DFT results

Formula & Space group & System & Theory & Vertical distance above the unrelaxed terrace plane [Å] & Closest P-Ru contact [Å] \\
\hline
Ru & P6$_{3}$/mmc & adsorbed P* on the (0001) facet, unreconstructed, with the B step (close-packed, with a triangular microfacet), on the vicinal (01-19) surface with terraces 10.5 Å wide on average, between A and B steps in turn, one P per 8.1 Å of step, with P in the terrace's middle, in an hcp hollow, bonded to 3 Ru of the terrace & DFT-PBEsol & 1.57 & 2.28 \\